Computed values

According to RPBE//rev-vdW-DF2, splitting of chemisorbed AlH3I into adsorbed AlH2I and a hydrogen adatom on Al-terminated Al3Ti(110) has a reaction barrier measured from the adsorbed reactant of 0.14 eV. At the DFT (r2SCAN) level, a Ti atom (bonded to 6 O at 1.89 to 2.21 Å and 1 N at 2.16 Å; bonded to the added O; 2.0 Å into the amorphous Al2O3 from the electrode's outer plane) at interstitial O (2.1 Å into the amorphous Al2O3 from the electrode's outer plane) in a stack of a-Al2O3 between two TiN(001) contacts (5.2 extra O/nm²) (remark: one small model of the interface; the stack has a lower, rebuilt form; includes a wider rearrangement of the stack; atoms move off their sites) shows a ground-state atoms-in-molecules (AIM) charge on Ti of 2.26 e and a number of extra electrons on the core-ionised atom in bands within approximately 1 eV of the Fermi level of 1.11. At the transition-state theory on rev-vdW-DF2//r2SCAN+rVV10 level, the reaction [C2HN3]H* + RuO4 → [C2HN3]ORuO2(OH)* at a full inhibitor layer of 1,2,4-triazole (bound by triazole + OH* → C2H2N3* + H2O; 3.4 per nm²) on amorphous SiO2 with 4.1 OH per nm² (1.45 nm² cell, gas at 10 Pa) (remark: not checked against measurements; one patch of a glass that a learned potential made; the slab has a lower form; with estimated vibrations) shows a kB T² d ln k/dT for the reaction from the adsorbed state at 250 °C of 0.97 eV, a common logarithm of the forward reaction rate coefficient (per second, from the adsorbed state) at 250 °C of 2.3, a base-10 logarithm of the reverse rate coefficient in s⁻¹ at 250 °C of -5.8 and a base-10 logarithm of the reactive sticking coefficient, 250 °C of -10.6. At the LAK on r2SCAN geometries level, a Zn atom (bonded to 5 O; 2.54 Å from the defect) at an O vacancy (charge +2; the missing O was bonded to 2 In and 2 Zn; nearest metals In at 2.4 Å, Zn at 2.4 Å, Zn at 2.5 Å, In at 2.7 Å and Ga at 3.4 Å) in amorphous InGaZnO4 of low density (5.24 g/cm³) (remark: such values missed their lab check; a learned potential made the glass) shows a nuclear quadrupole coupling constant C_Q of ⁶⁷Zn of 21.0 MHz.